(100) KNaLaNbO5 surface (P4/nmm, #129), thickness t = 11.5 Å
functional: HSE06
computed minimum direct band gap: 4.083 eV

Co3Cu4 (R3, #146)
functional: r2SCAN
D(E) averaged from about 0.4 eV below to about 0.4 eV above E_F: 0.635 states/eV per atom
electron spin polarization in an energy window around E_F: -56.79 %
largest on-site spin moment: 1.867 μ_B

Pd5InSe (P4/mmm, #123), Sn(In) center, 1 out of 4
functional: PBEsol
substitutional energy: 0.04 eV

Ti3SiO8 (Cm, #8), Ti(i) (q = 0) center, simulation box of 36 atoms
functional: r2SCAN+D3(BJ)
total spin magnetic moment of the cell: 2 μ_B
largest on-site spin moment: 0.939 μ_B

Y4BiTe3 (Cmmm, #65)
functional: r2SCAN
cell volume per atom: 29.9 Å3/atom

La3HfSb5 (P63/mcm), neutral Sb vacancy (7-fold site), 36-atom cell
functional: r2SCAN
D(E) averaged from about 0.4 eV below to about 0.4 eV above E_F: 0.282 states/eV per atom

(10-10) MgCdZnSe3 surface (P63mc, #186), thickness t = 7.2 Å
functional: LDA
E_vac − E_VBM: 6.04 eV

V2Cr2GaSe8 (Imm2), (110) surface, 10.1 Å film
functional: HSEsol
remark: doubtful: this k-mesh is coarse for a metal
E_vac − E_VBM: 6.07 eV

KBaTa2O6 (Fm-3m), neutral N interstitial, 30-atom cell
functional: SG4
D(E) averaged from about 0.4 eV below to about 0.4 eV above E_F: 0.155 states/eV per atom

Mg2Zn3Al (R-3m, #166), Cu(Zn) center, 1 out of 12
functional: r2SCAN
a: 5.186 angstrom
cell length c: 12.70 angstrom
average bond length at the dopant site (6 nearest neighbors): 2.545 angstrom
change in cell volume per atom: -1.296 %

(110) CaLaCuGa surface (F-43m, #216), thickness t = 5.1 Å
functional: r2SCAN+SOC
WF: 3.02 eV

reidite (zirconium silicate) (I41/a, #88), Au(Zr) center, 25% Au doping
functional: WC
total spin magnetic moment of the cell: 1 μ_B
largest on-site spin moment: 0.393 μ_B

(11-20) KRhSe2 surface (R-3m, #166), thickness t = 5.8 Å
functional: PBEsol
WF: 3.55 eV

(100) ThCrS3 surface (Pnma, #62), thickness t = 3.5 Å
functional: HSE06
remark: not the ground state
EA: 3.72 eV

(110) ordered ScAs0.5Sb0.5 surface (P4/mmm, #123), thickness t = 14.0 Å
functional: WC
D(E) averaged from about 0.2 eV below to about 0.2 eV above E_F: 0.131 states/eV per atom

Li3YAs2 (P-3m1), (11-20) surface, 12.6 Å film
functional: r2SCAN
computed band gap E_g: 0.96 eV